Calculated properties

Calculations on wurtzite magnesium monoxide (P6<sub>3</sub>mc, No. 186) with DFT (PBEsol) yield a lowest zone-center optical phonon frequency (negative if imaginary) of 191.8 1/cm.